Simulation summary

We ran TASK on a Si dangling bond (backed by three N) with added F near the interface of Si3N4 on the polar faces of Al0.25Ga0.75N (1.0 Å into the amorphous Si3N4 from interface 2, the N face, (000-1), of Al0.25Ga0.75N against Si3N4) (remark: one site in one model; shallow levels aren't counted; a lower structure may be missing; the carrier is trapped on other atoms nearby) and found that its thermodynamically stable charge state for E_F at the Al0.25Ga0.75N valence band maximum is 1 e and its thermodynamically stable charge state at E_F = E_CBM in Al0.25Ga0.75N is 0.00 e.